At the PET-OMat-S (machine-learned potential) level, AuCu3-type ScIn3 (ε_[111] = -1.2%, uniaxial) (remark: without LO-TO splitting) shows a highest Γ-point phonon frequency of 181 cm-1.
According to DFT-r2SCAN, Na2MgZnAs2 (P-4m2) has a heat of formation of -0.7 eV/atom.
According to DFT-r2SCAN, marcasite-type RuAs2 (Pnnm) (+1% biaxial strain in the (001) plane) has a lowest zone-center optical phonon frequency (negative if imaginary) of 132.0 cm-1.
At the PET-MAD-S 1.6 (machine-learned potential) level, ordered CdS0.25Se0.5Te0.25 (P3m1) (P3m1 ordered phase, 30% dissimilar pairs) shows a mean atomic volume of 29 Å³/atom.
According to CHGNet 0.3.0 (machine-learned potential), Li2PbMgP2O8 (P-3) (ε_[11-20] = +0.8%, uniaxial) has a strain energy per atom of 0.221 meV per atom and a stress along the uniaxial loading direction (positive for tension) of 0.705 GPa.
At the DFT-PBEsol level, ordered Sn0.125Si0.375Ge0.5 (P-43m) shows an a-axis lattice constant of 5.675 Å, a ρ_calc of 4.483 g/cm³, a mean nearest-neighbor separation of 2.440 Å, a shortest Ge–neighbor distance in the first coordination shell of 2.422 Å and a longest Ge bond length in the first coordination shell of 2.572 Å.
According to PBE0@PBE, bayerite (H3AlO3) (under biaxial strain of -3% in the (100) plane) has a calculated smallest direct gap of 8.513 eV.
According to SevenNet-l3i5+D3(BJ) (machine-learned potential), Li3AgF4 (R-3m) has a heat of formation of -2.5 eV/atom.
At the DFT-r2SCAN level, ZrVN2 (P4/mmm) (remark: doubtful) shows a heat of formation of -1.5 eV/atom.
At the HSEsol level, ordered Sr2Mo0.5W0.5CrO6 (I4/mmm) (remark: not the ground state; doubtful) shows a net magnetic moment μ of 0.2 Bohr magnetons per atom.
At the AM05 level, TiTaCo2Si2 (Pmn2_1) shows a density of states N(E) averaged over approximately E_F ± 0.4 eV of 0.637 states/eV per atom.
According to DFT-PBEsol, a two-dimensional structure of antimony (Sb) (both in-plane lattice constants changed by +1%) has a strain energy per atom of 2.150 meV per atom and a mean in-plane stress (σ_xx + σ_yy)/2 (negative in compression) of 0.667 N/m.